First-principles data

Task: estimate the RPBE result for a 3-atom Mn cluster on TiN(111) capped by 1 ML O occupying the N sites of the following layer (unreacted with the surface) (remark: the same calculation in r2SCAN+rVV10 missed its lab check; an idealized termination).
Answer: heaped or upright form energy, taken relative to the flat-lying form 0.17 eV

Q: What does rev-vdW-DF2 give for Bi_4 on β-Si₃N₄(101̄0) (4.5 NH₂ nm⁻² and 4.5 NH nm⁻²) (unreacted with the surface) (remark: the same calculation in r2SCAN+rVV10 missed its lab check)?
A: The heaped or upright form energy, taken relative to the flat-lying form is -1.11 eV.